[r2SCAN meta-GGA] Ta6Co16Ge7 (Fm-3m): elastic modulus c11 = 378 GPa, elastic modulus c12 = 142 GPa, elastic modulus c44 = 117 GPa
[r2SCAN meta-GGA] MgRh4Zn5 (C2/m): maximum ρλ over the transport axes = 22.2 ×10⁻¹⁶ Ω m²
[r2SCAN meta-GGA] As2GeO7 (P-1): distance to the convex hull = 0.0 meV atom⁻¹, atomisation energy per atom = 4.36 eV per atom, volumetric mass density = 4.27 g/cm3
[r2SCAN meta-GGA] AuCuGaPd (Pmmm): elastic modulus c44 = 18.0 GPa, elastic modulus c55 = 49.3 GPa, elastic modulus c66 = 68.6 GPa
[r2SCAN+U] CrF6In3 (P4/mnc): largest sphere-integrated spin magnetic moment = 2.42 μ_B, avg. spin splitting (VBM − 1 eV to VBM) = 0.012 eV, mean spin splitting ⟨ΔEs⟩ of the empty bands (lowest 1 eV) = 0.017 eV, energy of the lowest competing magnetic order relative to the lowest altermagnetic order = -0.4 meV per magnetic atom
[r2SCAN meta-GGA] AsF6K (R-3): Bader partial charge averaged over K sites = 0.93 e, Bader partial charge averaged over As sites = 3.27 e, Bader partial charge averaged over F sites = -0.70 e
[r2SCAN+U+rVV10] Cl3ITi2 (Pmn2_1): valence band DOS mass = 14 m_0, valence band effective density of states Nv at 300 K = 1.3e+21 per cm³, splitting between the top valence band and the next same-spin band = 0.00 eV
[r2SCAN meta-GGA] B7RhSc3 (Cmcm): Bader partial charge averaged over Sc sites = 1.58 e, Bader partial charge averaged over Rh sites = -0.21 e, Bader partial charge averaged over B sites = -0.65 e
[r2SCAN meta-GGA] IrMg6Pt5 (P2/m): reflectivity (450 nm) = 61 %, reflectivity (550 nm) = 64 %, reflectivity (633 nm) = 68 %, reflectivity (650 nm) = 69 %
[HSE06 hybrid DFT] As2CdK2Rb2 (R-3m): calculated direct band gap = 1.37 eV, calculated E_gap with SO coupling = 1.19 eV
[r2SCAN meta-GGA] Mg2Pd7Sb2 (Imm2): real part ε1 of the complex permittivity for 633 nm light = -6.7, imaginary part of the dielectric function at 633 nm = 16
[r2SCAN meta-GGA] GaMoSbO6 (P42nm): 4s orbital population per Ga atom (occupied states) = 0.5, gallium 4s band centre (filled states only, valence band top at zero) = -8.25 eV, 4p orbital population per Ga atom (occupied states) = 0.7, gallium 4p band centre (filled states only, valence band top at zero) = -6.34 eV, 4d orbital population per Mo atom (occupied states) = 3.7, molybdenum 4d band centre (filled states only, valence band top at zero) = -4.03 eV
[r2SCAN meta-GGA] Co6GaSc12 (Im-3): bulk modulus B = 76 GPa
[r2SCAN meta-GGA] AuCo2La6 (Immm): DOS at EF with SOC = 0.82 per eV per atom
[r2SCAN meta-GGA] FePd4V (Pmmm): unscreened Drude ħω_p = 4.42 eV, unscreened plasma energy (minimum over polarisation directions) = 2.93 eV, lowest plasmon frequency = 8.94 eV, −ε1/ε2 at 633 nm = 0.14, percentage of solar radiation absorbed by an opaque slab = 34 %, visible light transmittance of a 10 nm film = 13 %
[r2SCAN meta-GGA] AgLaMgY (F-43m): wavelength of the reflectance dip = 480 nm, reflectivity at the dip = 42 %
[r2SCAN shifted to the HSE06 gap+SOC] Ag2Bi2S3Cl2 (P-1): n(0) = 2.69, electronic dielectric constant = 7.21, optical constant n at 589 nm = 3.01, static electronic birefringence = 0.218, optical birefringence at 589 nm = 0.350, direct optical absorption onset E_onset at 1 μm⁻¹ = 2.34 eV
[r2SCAN meta-GGA] MgPd2Pt5 (I4/mmm): formation energy = -0.35 eV per atom
[r2SCAN+U] IrNi2O6Zn (R3): onset of opposite-spin states below the top of the valence band = 0.17 eV, energy of the other spin channel's band edge above the conduction band minimum = 2.64 eV
[r2SCAN meta-GGA] CaLu2O4 (Pnma): electron effective mass = 0.81 m_0
[r2SCAN meta-GGA] CuGePt2 (P4/mmm): electric field gradient Vzz at Cu = -5.26 ×10²¹ V/m², quadrupole asymmetry parameter for copper = 0.00, Cu NQCC (absolute value) = 28.0 MHz, position of the highest-frequency peak in the copper NQR spectrum = 14.0 MHz, electric field gradient Vzz at Ge = -3.50 ×10²¹ V/m², quadrupole asymmetry parameter for germanium = 0.00
[r2SCAN meta-GGA] Mn4Pd15Bi (P4/mmm): volume = 15.3 Å³/atom
[r2SCAN meta-GGA] Ga2MgRh (Cmcm): L* value = 75, a* coordinate in CIELAB color space = 1, b* value = -2, colour coordinate C* (CIELAB) = 2
[r2SCAN meta-GGA] Ti3Pt2In3 (P-62m): formation energy = -0.64 eV per atom
[r2SCAN meta-GGA] Bi24O41V2 (P222): formation energy = -1.45 eV per atom
[r2SCAN+rVV10] BaCl8SnZn2 (P-3), 119Sn nuclear gamma resonance (NGR) spectrum: Sn isomer shift δ (vs. CaSnO3 or SnO2) = 4.39 mm/s, Sn Mössbauer ΔEQ = 0.41 mm/s, electric field gradient Vzz at Sn = -4.98 ×10²¹ V/m², quadrupole asymmetry parameter for tin = 0.00
[r2SCAN+U] Cs2KNp2O7 (P-1): electric field gradient Vzz at K = -0.42 ×10²¹ V/m², quadrupole asymmetry parameter for potassium = 0.07, K NQCC (absolute value) = 0.617 MHz, position of the highest-frequency peak in the potassium NQR spectrum = 0.309 MHz
[r2SCAN meta-GGA] AlB2-type B2Lu (P6/mmm): average Bader volume of Lu = 12.4 Å³, average Bader volume of B = 10.5 Å³
[r2SCAN meta-GGA] ErIr2Si2 (I4/mmm) (remark: metallic, and in good metals electrons carry most of the heat): Pugh ratio (K/G) = 1.70, speed of sound (longitudinal) = 5.27 km/s, shear-wave speed cs = 3.03 km/s, Debye sound velocity vD = 3.36 km/s, Debye temperature θD = 396 K, amorphous limit of the lattice thermal conductivity = 0.99 W/m-K
[r2SCAN meta-GGA] Rh2Sc2Zr3 (C2/m): real part ε1 of the complex permittivity for 633 nm light = -1.3, imaginary part of the dielectric function at 633 nm = 21
[r2SCAN+U] Mg2O6TaV (R3): modulus of elasticity in shear = 85.0 GPa, tensile modulus = 222 GPa, Poisson's ratio ν = 0.30, volumetric mass density = 5.91 g/cm3, incompressibility K = 189 GPa, elastic anisotropy (universal index) = 0.23
[r2SCAN meta-GGA] Cu6AuZn (P-6m2): average Bader volume of Cu = 11.7 Å³, average Bader volume of Au = 17.8 Å³, average Bader volume of Zn = 12.3 Å³